First-principles data

yttrium copper selenide (Y2CuSe) in P21/m, no. 11, neutral Y_i center, 32-atom cell
functional: r2SCAN
D(E) averaged from about 0.4 eV below to about 0.4 eV above E_F: 0.580 states/eV per atom

AuSnSb in P3m1, neutral Sb interstitial, 27-atom cell
functional: HSE06
D(E) averaged from about 0.4 eV below to about 0.4 eV above E_F: 0.404 states/eV per atom